DFT results

| compound | system | theory | remark | shortest nonbonded distance from adsorbate H to surface Cl [Å] |
|---|---|---|---|---|
| SiH(NMe2)3 adsorbed on Si(111), with one Cl on each top Si atom | coverage 0.87 per nm², intact | r²SCAN+rVV10 | the gap nearly closes, so it's sensitive to the cell and method | 2.84 |